Computed values

crystal & system & method & remark & ⁹¹Zr dipolar hyperfine term T (A∥ = a_iso + 2T) [MHz] \\
\hline
monoclinic zirconia & Cr on the Zr site, charge -1, spin 3/2, about C1 symmetry, nucleus: Zr with 7 O at 2.05 to 2.31 Å, 3.3 Å from the atom with the most spin & HSE06 hybrid DFT & hardly checked against measurements for such a metal; the isotropic part lacks core polarization & -0.33 \\